{"formula": "P–Lu pair (neutral atoms, isolated)", "case": "lowest-energy state found, classical scattering from the repulsive branch, as a function of c.m. collision energy", "xc": "scalar-relativistic r²SCAN", "remark": "not checked against measurements", "cross section for momentum transfer at an energy of 100 eV [Å²]": 3.94, "cross section for momentum transfer at an energy of 300 eV [Å²]": 2.42, "cross section for momentum transfer at an energy of 1000 eV [Å²]": 1.26, "cross section for momentum transfer at an energy of 3000 eV [Å²]": 0.645}
{"formula": "Al–Ni pair (neutral atoms, isolated)", "case": "lowest-energy state found, classical scattering from the repulsive branch, as a function of c.m. collision energy", "xc": "scalar-relativistic PBE0", "remark": "not checked against measurements", "cross section for momentum transfer at an energy of 100 eV [Å²]": 2.80, "cross section for momentum transfer at an energy of 300 eV [Å²]": 1.70, "cross section for momentum transfer at an energy of 1000 eV [Å²]": 0.824, "cross section for momentum transfer at an energy of 3000 eV [Å²]": 0.379}
{"formula": "Zn–In pair (neutral atoms, isolated)", "case": "lowest-energy state found, classical scattering from the repulsive branch, as a function of c.m. collision energy", "xc": "scalar-relativistic PBE0", "remark": "not checked against measurements", "cross section for momentum transfer at an energy of 100 eV [Å²]": 4.44, "cross section for momentum transfer at an energy of 300 eV [Å²]": 2.84, "cross section for momentum transfer at an energy of 1000 eV [Å²]": 1.54, "cross section for momentum transfer at an energy of 3000 eV [Å²]": 0.816}
{"formula": "Cr–Pt pair (neutral atoms, isolated)", "case": "lowest-energy state found, classical scattering from the repulsive branch, as a function of c.m. collision energy", "xc": "scalar-relativistic r²SCAN", "remark": "not checked against measurements", "cross section for momentum transfer at an energy of 100 eV [Å²]": 4.13, "cross section for momentum transfer at an energy of 300 eV [Å²]": 2.70, "cross section for momentum transfer at an energy of 1000 eV [Å²]": 1.57, "cross section for momentum transfer at an energy of 3000 eV [Å²]": 0.861}
{"formula": "an isolated pair of neutral Lu and Os atoms", "case": "lowest electronic state found, classical scattering by the repulsive part of the potential, by centre-of-mass energy", "xc": "scalar-relativistic MP2", "remark": "not checked against measurements; less sure, as one determinant describes the pair poorly; far from CCSD(T), as second order isn't enough", "cross section for momentum transfer at an energy of 100 eV [Å²]": 4.90, "cross section for momentum transfer at an energy of 300 eV [Å²]": 3.40}
{"formula": "Ag–Te pair (neutral atoms, isolated)", "case": "lowest-energy state found, classical scattering from the repulsive branch, as a function of c.m. collision energy", "xc": "scalar-relativistic PBE0", "remark": "not checked against measurements", "cross section for momentum transfer at an energy of 100 eV [Å²]": 5.38, "cross section for momentum transfer at an energy of 300 eV [Å²]": 3.55, "cross section for momentum transfer at an energy of 1000 eV [Å²]": 2.01, "cross section for momentum transfer at an energy of 3000 eV [Å²]": 1.09}
{"formula": "Ne–Tl pair (neutral atoms, isolated)", "case": "lowest-energy state found, classical scattering from the repulsive branch, as a function of c.m. collision energy", "xc": "scalar-relativistic LDA", "remark": "not checked against measurements", "cross section for momentum transfer at an energy of 100 eV [Å²]": 3.72, "cross section for momentum transfer at an energy of 300 eV [Å²]": 2.23, "cross section for momentum transfer at an energy of 1000 eV [Å²]": 1.14, "cross section for momentum transfer at an energy of 3000 eV [Å²]": 0.564}
{"formula": "He–Ca pair (neutral atoms, isolated)", "case": "lowest-energy state found, classical scattering from the repulsive branch, as a function of c.m. collision energy", "xc": "scalar-relativistic LDA", "remark": "not checked against measurements", "cross section for momentum transfer at an energy of 100 eV [Å²]": 1.30, "cross section for momentum transfer at an energy of 300 eV [Å²]": 0.582, "cross section for momentum transfer at an energy of 1000 eV [Å²]": 0.206, "cross section for momentum transfer at an energy of 3000 eV [Å²]": 0.0618}
{"formula": "C–Sc pair (neutral atoms, isolated)", "case": "lowest-energy state found, classical scattering from the repulsive branch, as a function of c.m. collision energy", "xc": "scalar-relativistic LDA", "remark": "not checked against measurements", "cross section for momentum transfer at an energy of 100 eV [Å²]": 1.89, "cross section for momentum transfer at an energy of 300 eV [Å²]": 1.09, "cross section for momentum transfer at an energy of 1000 eV [Å²]": 0.465, "cross section for momentum transfer at an energy of 3000 eV [Å²]": 0.183}
{"formula": "F–Se pair (neutral atoms, isolated)", "case": "lowest-energy state found, classical scattering from the repulsive branch, as a function of c.m. collision energy", "xc": "scalar-relativistic r²SCAN", "remark": "not checked against measurements", "cross section for momentum transfer at an energy of 100 eV [Å²]": 2.58, "cross section for momentum transfer at an energy of 300 eV [Å²]": 1.58, "cross section for momentum transfer at an energy of 1000 eV [Å²]": 0.753, "cross section for momentum transfer at an energy of 3000 eV [Å²]": 0.339}
{"formula": "an isolated pair of neutral Li and In atoms", "case": "lowest electronic state found, classical scattering by the repulsive part of the potential, by centre-of-mass energy", "xc": "scalar-relativistic Hartree-Fock", "remark": "not checked against measurements", "cross section for momentum transfer at an energy of 100 eV [Å²]": 2.19, "cross section for momentum transfer at an energy of 300 eV [Å²]": 1.13, "cross section for momentum transfer at an energy of 1000 eV [Å²]": 0.473, "cross section for momentum transfer at an energy of 3000 eV [Å²]": 0.190}
{"formula": "an isolated pair of neutral C and Ru atoms", "case": "lowest electronic state found, classical scattering by the repulsive part of the potential, by centre-of-mass energy", "xc": "scalar-relativistic ωB97M-V", "remark": "not checked against measurements", "cross section for momentum transfer at an energy of 100 eV [Å²]": 2.29, "cross section for momentum transfer at an energy of 300 eV [Å²]": 1.43, "cross section for momentum transfer at an energy of 1000 eV [Å²]": 0.686, "cross section for momentum transfer at an energy of 3000 eV [Å²]": 0.302}
{"formula": "an isolated pair of neutral Cd and Sn atoms", "case": "lowest electronic state found, classical scattering by the repulsive part of the potential, by centre-of-mass energy", "xc": "scalar-relativistic PBE0", "remark": "not checked against measurements", "cross section for momentum transfer at an energy of 100 eV [Å²]": 5.44, "cross section for momentum transfer at an energy of 300 eV [Å²]": 3.56, "cross section for momentum transfer at an energy of 1000 eV [Å²]": 1.99, "cross section for momentum transfer at an energy of 3000 eV [Å²]": 1.09}
{"formula": "Li–Sr pair (neutral atoms, isolated)", "case": "lowest-energy state found, classical scattering from the repulsive branch, as a function of c.m. collision energy", "xc": "scalar-relativistic ωB97M-V", "remark": "not checked against measurements", "cross section for momentum transfer at an energy of 100 eV [Å²]": 2.15, "cross section for momentum transfer at an energy of 300 eV [Å²]": 1.04, "cross section for momentum transfer at an energy of 1000 eV [Å²]": 0.421, "cross section for momentum transfer at an energy of 3000 eV [Å²]": 0.152}
{"formula": "an isolated pair of neutral Rh and Re atoms", "case": "lowest electronic state found, classical scattering by the repulsive part of the potential, by centre-of-mass energy", "xc": "scalar-relativistic r²SCAN", "remark": "not checked against measurements", "cross section for momentum transfer at an energy of 100 eV [Å²]": 4.79, "cross section for momentum transfer at an energy of 300 eV [Å²]": 3.28, "cross section for momentum transfer at an energy of 1000 eV [Å²]": 1.97, "cross section for momentum transfer at an energy of 3000 eV [Å²]": 1.12}
{"formula": "Be–Ir pair (neutral atoms, isolated)", "case": "lowest-energy state found, classical scattering from the repulsive branch, as a function of c.m. collision energy", "xc": "scalar-relativistic r²SCAN", "remark": "not checked against measurements", "cross section for momentum transfer at an energy of 100 eV [Å²]": 2.34, "cross section for momentum transfer at an energy of 300 eV [Å²]": 1.34, "cross section for momentum transfer at an energy of 1000 eV [Å²]": 0.635, "cross section for momentum transfer at an energy of 3000 eV [Å²]": 0.282}